With r2SCAN, we obtain for neutral Sn on the Ag site (site 1 of 3) in Sn$_{2}$Cu$_{3}$Ag$_{3}$ (Pm) (32-atom cell, μ$_{i}$ = μ$_{i}$(pure element)) a formation enthalpy of 0.98 eV.

With PBEsol, we obtain for a neutral Sn-site vacancy in rock-salt SnTe (Fm$\bar{3}$m) (32-site supercell, μ_Te at the Te-rich limit) (remark: doubtful) a formation enthalpy of 0.38 eV.

With MACE-MPA-0 (machine-learned potential), we obtain for neutral Ga on the Sb site (site 2 of 2) in Ga$_{5}$P$_{2}$AsSb$_{2}$ (Cm) (30-atom cell, μ$_{i}$ = μ$_{i}$(pure element)) a formation enthalpy of 0.66 eV.

Calculations on a neutral La-site vacancy in LaCsS$_{2}$ (R$\bar{3}$m) (+2% biaxial strain in the (0001) plane of the ordered structure, 28-atom supercell, referenced to the pure elements) with MACE-MPA-0 (machine-learned potential) yield a formation enthalpy of 9.25 eV.

With PBE, we obtain for neutral In on the Bi site in InGaAsBi (Pmm2) (+2.4% biaxial strain in the (100) plane ({100} in the parent tetragonal cell), 32-atom supercell, referenced to the pure elements) a formation enthalpy of 0.22 eV.

Calculations on neutral In on the Zn site in ZnGaInO$_{4}$ (R3m) (28-atom cell, μ$_{i}$ = μ$_{i}$(pure element)) with PBEsol yield a formation enthalpy of 0.82 eV.

Calculations on a neutral Ge-site vacancy in GaV$_{6}$Ge (Pm$\bar{3}$) (32-atom cell, μ$_{i}$ = μ$_{i}$(pure element)) with PBEsol yield a formation enthalpy of 4.68 eV.

Calculations on a neutral In vacancy (site 2 of 2) in Sc4In3N7 (C2/m) (42-atom cell, from the pure elements) with PBEsol (remark: doubtful) yield a formation enthalpy of 4.33 eV.